Simulation summary

| formula | case | theory | remark | E_B(N 1s) − E_B(N 1s of N bonded to 2 C and one Hf in gaseous TEMAH) [eV] | final-state term ΔE_final of the N 1s binding-energy shift from N with 2 C and one Hf as nearest neighbours in Hf(NEtMe)4 vapour [eV] |
|---|---|---|---|---|---|
| α-cristobalite SiO2(101) slab with single (Q3) silanols at a coverage of 4.9 nm⁻² | N atom (in C6H16HfN2O; bonded to 2 C and Hf; N-C 1.44 to 1.45 Å, N-Hf 2.16 Å) of the adsorbed product of the step O-Hf(NEtMe)3* + O → O-HfO(NEtMe)2* + NEtMe (earlier: Hf(NEtMe)4 binds at O-H and loses NEtMe as HNEtMe), adsorbed at a surface density of 0.61 × 10¹⁴ per cm² | r2SCAN ΔSCF on r2SCAN+rVV10 geometries | not checked against measurements; the product may have lower forms; less sure, as electrons probably drifted into a level that the hole pulls down; about the mean of a spin-split line | 0.99 | -1.94 |